Calculated properties

Crystal, Space group, System, Functional, Remark, Result, lab value
Ba₂Ir₃O₉, "I23, no. 197", "F substitutional on O (site 1 of 2), 1 out of 18", HSE03, -, N(E) within ~0.4 eV of EF 0.304 states/eV per atom, -
Cs₂PtI₂Br₂, "Pmm2, no. 25", -, WC, doubtful: it includes the strain energy of another functional's geometry, E_f -1.19 eV/atom, -
NiAl₂O₄, "Imma, no. 74", "neutral Ni-on-Al antisite (6-fold site), 28-atom supercell", PBEsol, -, computed largest energy gap near the Fermi level 0.643 eV; computed ε(lowest unoccupied) − ε(highest occupied) 0.000 eV, "undoped NiAl2O4 (spinel, Fd-3m): optical gap 3.34 eV (ceramic, 298 K, UV-Vis absorption)"
Ta₂CrRu, "Fm3̄m, no. 225", "neutral Ru-on-Ta antisite, 32-atom supercell", r²SCAN, -, N(E) within ~0.4 eV of EF 0.504 states/eV per atom, -